DFT results

compound & symmetry & system & theory & remark & result \\
\hline
Ir(111) surface with a 1/4 ML (2×2) oxygen overlayer in fcc hollow sites & - & Cl atom (in Cl2Si; bonded to Si, and to Ir of the surface) of reacted Si2Cl6 (split into Cl2Si (on Ir and O), Cl3OSi (with O from the slab, on Ir) and Cl (on Ir)), surface coverage 0.98 nm⁻² & PBEsol ΔSCF on r²SCAN+rVV10 geometries & its lab check passed, but had no case like this; other products may be lower & Cl 2p3/2 binding energy (referenced to the Fermi level, calibrated to one measured line) 198.88 eV \\
wurtzite AlN doped with Be on 12.5% of cation sites and charge-compensated by vacancies on 4.17% of the N sites & - & no applied stress, one SQS realization with cell contents Al$_{42}$Be$_{6}$N$_{46}$ & r²SCAN+rVV10 & - & ECN(Al) 3.9; average first-shell bond length of Al 1.882 Å; ECN(Be) 3.1; average first-shell bond length of Be 1.712 Å; ECN(N) 3.9; average first-shell bond length of N 1.857 Å \\
SiClOCH(CH$_{2}$N(CH$_{3}$)$_{2}$)(CH$_{3}$) on NiSi$_{2}$(111) with Si termination & - & - & optB88-vdW//rev-vdW-DF2 & the same calculation in rev-vdW-DF2 missed its lab check & formation energy (against CH4(g), NH3(g), H2O(g), SiH4(g), HCl(g) and H2(g)) 1.84 eV \\
interstitially incorporated P in amorphous WN & - & relaxation started from the biggest holes in the network, averaged over sites & PBEsol on r²SCAN geometries & the same calculation in r2SCAN missed its lab check; a learned potential made the glass; the glass settled further at some sites; some hops don't start from their lowest state; other atoms move most in some hops; single hops understate the barrier to diffusion & lowest single-hop migration barrier 1.41 eV; saddle-point solution energy of the lowest-barrier hop vs. bulk P 1.75 eV \\
amorphous oxide with a metal composition of In:Ga:Zn = 1:2:1 & - & O atom (bonded to 1 In and 2 Ga; 3.64 Å from the defect) at interstitial H (charge -1; as a hydroxyl; nearest metals Ga at 2.4 Å, In at 2.5 Å, Ga at 2.8 Å, Ga at 2.9 Å and In at 3.0 Å) & r2SCAN & such values missed their lab check; a learned potential made the glass; it may ionize in a larger cell; metals trap two of the electrons, and in HSE06 such forms are almost never as stable as charge +1; includes a lasting rearrangement of the glass & ¹⁷O quadrupolar coupling constant C_Q 4.86 MHz; electric-field-gradient (EFG) asymmetry η 0.67 \\
amorphous InGaZnO4 (cooled at 3 K/ps) & - & In atom (with a share of the trapped electrons; neighbours O at 2.21, 2.23, 2.29, 2.33 and 2.60 Å; nearest metal Ga at 2.60 Å; 1.83 Å from the defect) at an O vacancy holding one H (charge -1; as H on metal; the missing O was bonded to 2 In and 1 Ga; nearest metals Ga at 1.5 Å, In at 1.8 Å, In at 2.3 Å, Zn at 3.1 Å and Zn at 3.2 Å) & LAK ΔSCF on r²SCAN geometries & not checked against measurements; a learned potential made the glass; it may ionize in a larger cell; metals trap two of the electrons, and in HSE06 such forms are almost never as stable as charge +1; without the cell's charged background, about 0.2 eV higher per unit of positive charge & XPS chemical shift ΔE$_{b}$ of the In 3d level relative to its mean in the defect-free film -0.30 eV \\
Si$_{2}$H$_{6}$(ads) → 2 SiH$_{3}$(ads) on Mo(110) with 10.7 preadsorbed F atoms per nm² & - & periodic surface cell of 1.12 square nanometres & harmonic transition-state theory on rev-vdW-DF2 & this method missed its lab check on clean surfaces' barriers; the layer rearranges into a higher form than its reference, and a lower one may exist; an adsorbed state may be short-lived; it may split as it lands; the layer has a lower arrangement that the search missed; only an estimate, as no saddle converged; further bonds break past the saddle & log10(k$_{f}$/s⁻¹) at 200 °C 8.9; log10(k$_{f}$/s⁻¹) at 300 °C 9.3; log10(k$_{f}$/s⁻¹) at 400 °C 9.5 \\
Ti(CH3CH(CH3)O)2 adsorbed on Al-terminated γ-TiAl(110) & - & - & optB88-vdW//rev-vdW-DF2 & the same calculation in rev-vdW-DF2 missed its lab check & ΔE$_{f}$ [Ti(s), CH$_{4}$(g), H$_{2}$O(g), H$_{2}$(g) reference] 0.08 eV \\
(OH + H)/Si(100)-(2×1) (one pair per dimer, all OH on one side of the row) & - & C atom (in CO; bonded to O, and to 2 Si of the surface) of reacted CO (inserted into a surface Si-Si bond), surface coverage 0.85 nm⁻² & r²SCAN ΔSCF on r²SCAN+rVV10 geometries & not checked against measurements; other products may be lower & initial-state term of ΔE$_{B}$(C 1s) relative to C attached to O in CO gas -0.85 eV \\
gas-phase dissociative ionization e⁻ + CH2tBu → tBu + CH2⁺ + 2 e⁻ & - & parent molecule: neopentyl radical & B2GP-PLYP-D3(BJ)//ωB97X-D3(BJ) & not checked against measurements & reaction threshold energy from thermochemistry at 0 K 14.22 eV \\
amorphous indium zinc oxide with an atomic In:Zn ratio of 1:5 & - & Zn atom (bonded to 4 O; 2.51 Å from the defect) at an O vacancy holding two H (charge 0; as two H on metals; the missing O was bonded to 3 In; nearest metals In at 2.0 Å, In at 2.3 Å, In at 2.8 Å, Zn at 3.5 Å and Zn at 3.6 Å) & HSE06 on r²SCAN geometries & such values missed their lab check; a learned potential made the glass & ⁶⁷Zn quadrupolar coupling constant C_Q 15.9 MHz \\
amorphous gallium zinc oxide with an atomic Ga:Zn ratio of 1:5 & - & Zn atom (bonded to 4 O; 3.18 Å from the defect) at interstitial H (charge -1; as H on metal; nearest metals Zn at 1.6 Å, Zn at 1.7 Å, Zn at 3.2 Å, Zn at 3.2 Å and Zn at 3.2 Å) & HSE06 on r²SCAN geometries & such values missed their lab check; a learned potential made the glass; usually not the lowest form at this charge & ⁶⁷Zn quadrupolar coupling constant C_Q -24.2 MHz \\
interfacial Ti in the Rh(111)/Si$_{3}$N$_{4}$(0001) coincidence interface (beta polymorph of Si$_{3}$N$_{4}$) & - & 1 solute per 1.56 nm², 25:3 surface unit cell match, twist angle 30°, Si$_{3}$N$_{4}$ strain 2% and 2% & r2SCAN & this method missed its lab check; an idealized interface, with no sites tried inside the Si3N4; the host has moments that may be an artifact & change in Griffith work of interfacial separation per solute atom (Rice-Wang, negative if embrittling), solute on the rhodium fracture surface 0.06 eV; areal change in interface separation energy caused by the solute, solute left on the Rh surface 0.01 J m-2 \\
gaseous HfCl4(C2H4)⁻ & - & doublet, anion of: tetrachloro(ethylene)hafnium & ωB97X-D3(BJ) & - & shortest distance from the central hafnium atom to a ligand chlorine atom 2.413 Å; longest center-to-ligand Hf–Cl distance 2.446 Å; center-to-ligand Hf-C separation 2.398 Å; smallest C2H4-Hf-Cl angle 86 degrees; largest C2H4-Hf-Cl angle 121 degrees; smallest ∠(Cl–Hf–Cl) 92 degrees \\
TaN & P$\bar{6}$m2 & He interstitial migration, slowest diffusion direction, parallel to the (001) plane & r²SCAN + harmonic transition-state theory & not checked against measurements; most of the impurity would be trapped at vacancies, so a measured diffusivity would be lower & base-10 logarithm of the diffusivity D (m²/s) at 100 °C -40.0; base-10 logarithm of the diffusivity D (m²/s) at 400 °C -24.6; base-10 logarithm of the diffusivity D (m²/s) at 800 °C -17.4; effective activation energy of diffusivity, −k$_{B}$ d(ln D)/d(1/T), at 400 °C 2.57 eV; base-10 logarithm of the Arrhenius prefactor for diffusion in m²/s at 400 °C -5.3 \\
monoclinic HfO2 & P21/c & Ti on Hf's site next to interstitial O, charge +2 & r2SCAN & such values missed their lab check & O 1s E$_{B}$(defective) − E$_{B}$(pristine) in the initial-state picture for an atom 1.1 Å from the defect centre 6.00 eV; O 1s ΔBE (initial state, defective minus perfect crystal, 2-atom average at 1.5 Å from the defect center) 3.67 eV; O 1s E$_{B}$(defective) − E$_{B}$(pristine) in the initial-state picture for an atom 2.1 Å from the defect centre 0.50 eV; O 1s E$_{B}$(defective) − E$_{B}$(pristine) in the initial-state picture for an atom 2.3 Å from the defect centre 0.63 eV; O 1s E$_{B}$(defective) − E$_{B}$(pristine) in the initial-state picture for an atom 2.4 Å from the defect centre 0.61 eV; O 1s E$_{B}$(defective) − E$_{B}$(pristine) in the initial-state picture for an atom 2.8 Å from the defect centre 0.84 eV \\
decomposition of chemisorbed or physisorbed CH$_{3}$NCH to surface-bound CH$_{3}$NC and H on Al/Ir-terminated IrAl(110) & - & - & harmonic transition-state theory on r²SCAN+rVV10//rev-vdW-DF2 & the same calculation in rev-vdW-DF2 missed its lab check on barriers & log10(k$_{f}$/s⁻¹) at 200 °C 3.2; log10(k$_{f}$/s⁻¹) at 300 °C 5.0; log10(k$_{f}$/s⁻¹) at 400 °C 6.2; log₁₀(k_−1/s⁻¹), reverse step, per site with θ = 1 for each reacting adsorbate, T = 300 °C -1.2 \\
initially bare bixbyite In2O3(111), after adsorbing 1.7 HF per nm² & - & 1.78 nm² cell & r²SCAN+rVV10 & from a provisional projection & arithmetic mean of the F-In ICOHP over added F atoms bonded to 2 In -2.87 eV; ICOBI bond index of the F–In bonds, averaged over added F with In coordination number 2 0.30 \\
indium-doped wurtzite GaN (33.3% of cation sites) & - & no applied stress, one SQS realization with cell contents Ga$_{32}$In$_{16}$N$_{48}$ & LDA & not checked against measurements & kt2 (electromechanical coupling) 2.6 % \\
a single Ru adatom on two layers of pseudomorphic Ru on Pt(111) & - & - & r²SCAN+rVV10 & this method missed its lab check on metal adatoms; the added element's arrangement is assumed & E$_{ad}$, free-atom reference (negative for exothermic adsorption) -5.324 eV \\
Sc–Ti pair (neutral atoms, isolated) & - & ΔE = E$_{pair}$ − ΣE_atom, lowest electronic state identified & scalar-relativistic PBE0 & not checked against measurements & interaction energy at a separation of 0.2 Å 8850.5 eV; interaction energy at a separation of 0.25 Å 5565.0 eV; interaction energy at a separation of 0.3 Å 3647.8 eV; interaction energy at a separation of 0.35 Å 2469.0 eV; interaction energy at a separation of 0.4 Å 1719.4 eV; interaction energy at a separation of 0.45 Å 1237.6 eV \\
amorphous In-Ga oxide (In:Ga = 1:1) & - & O atom (bonded to 1 In and 2 Ga; 1.70 Å from the defect) at interstitial H (charge -1; as a hydroxyl; nearest metals Ga at 2.5 Å, Ga at 2.5 Å, Ga at 2.5 Å, In at 2.5 Å and Ga at 3.1 Å) & r2SCAN & not checked against measurements; a learned potential made the glass; metals trap two of the electrons, and in HSE06 such forms are almost never as stable as charge +1; includes a lasting rearrangement of the glass; without the cell's charged background, about 0.2 eV higher per unit of positive charge; with the core hole its sign may differ & ΔE$_{B}$(O 1s, initial state) with respect to the pristine-film O average -0.10 eV; initial-state chemical shift of the O 1s XPS binding energy from the same atom's defect-free value 0.36 eV \\
gaseous SiMe2I & - & name: iododimethylsilicon & ωB97M-V without VV10//ωB97X-D3(BJ) & - & net dipole moment 2.21 D \\
gaseous Al(nPr)Cl2⁺ & - & doublet, cation of: dichloro(propyl)aluminium & ωB97X-D3(BJ) & - & zero-point energy correction 2.589 eV \\
RuCp2 adsorbed on bare β-Si3N4(0001) & - & not dissociated, surface concentration 0.67E14 cm-2 & rev-vdW-DF2//r²SCAN+rVV10 & not checked against measurements; partly dissociated, with a bond stretched by over 18%; the surface is metastable, as it has a lower form & adsorbate binding energy E$_{b}$ (more negative = stronger binding) -2.41 eV \\
GaF$_{3}$(01$\bar{1}$2), fivefold site & - & ligand transfer F* + SiHCl(CH3)2 → Cl* + SiHF(CH3)2, which hands Cl to a top Ga atom (originally bonded to 5 F), in-plane supercell area: 2.01 nm2 & HSE06-D3(BJ)//r²SCAN+rVV10 & not checked against measurements & adsorption energy E$_{ads}$ prior to reaction, with negative values for exothermic adsorption -1.05 eV; reaction energy to the adsorbed products, referenced to the separated reactants, excluding desorption -1.25 eV \\
gaseous Mn(EtCp)2 & - & name: bis(ethylcyclopentadienyl)manganese & ωB97M-V//ωB97X-D3(BJ) & far from the other functionals; a ground state's spin is unsure & vertical ionization energy 6.01 eV; adiabatic IP 6.01 eV \\
AlH$_{3}$(N(CH$_{3}$)$_{3}$) on the Al/Sc-terminated Al$_{3}$Sc(111) surface & - & - & rev-vdW-DF2 & this method missed its lab check on binding energies; some starts fell apart, so it may be short-lived & Gibbs adsorption energy within the harmonic approximation at 200 °C and 10 Pa -0.20 eV; Gibbs adsorption energy within the harmonic approximation at 300 °C and 10 Pa 0.06 eV; Gibbs adsorption energy within the harmonic approximation at 400 °C and 10 Pa 0.31 eV \\
1H-NbS$_{2}$ monolayer, free-standing, with one top-side S point vacancy and one Co atom & - & at the highest point of the minimum-energy path through the sheet & rev-vdW-DF2 & - & E$_{def}$(sheet) 1.84 eV \\
h-BN-like AlN with 6.25% Ge and 2.08% compensating vacancies on the cation sublattice, constrained to be planar & - & no applied stress, one SQS realization with cell contents Al$_{44}$Ge$_{3}$N$_{48}$ & r2SCAN & not checked against measurements & lattice parameter a 3.292 Å; c-axis lattice constant 4.168 Å \\
amorphous oxide with a metal composition of In:Ga:Zn = 3:1:2 & - & O atom (bonded to 1 In and 3 Zn at 1.91 to 2.22 Å), pristine, quenched model 6 & r2SCAN & such values missed their lab check; a learned potential made the glass & ¹⁷O quadrupolar coupling constant C_Q 4.33 MHz; electric-field-gradient (EFG) asymmetry η 0.81 \\
α-quartz SiO$_{2}$ & P3$_{2}$21 & Ir interstitial, net spin moment: 0 μB for charge +3, 1 μB for charge +2, metastable defect configuration for charge +2 & DD-r²SCAN & a lower electronic state was found; an unsure charge correction; such values missed their lab check & FWHM at 0 K of the luminescence from electron capture by a centre of charge +3 0.60 eV \\